Formula	Symmetry	Case	Method	Result
SrAl2S4	#66	neutral O interstitial (O_i), 28-atom cell	r2SCAN+rVV10	calculated widest DOS gap near the Fermi level EF 3.389 eV; calculated E_LUMO − E_HOMO 3.389 eV
Mg3Y3Zn2Al	-	thin film exposing the (10-10) face, about 13 Å thick (on the ordered crystal's own axes)	HSE06	calculated electronic band gap 0.00 eV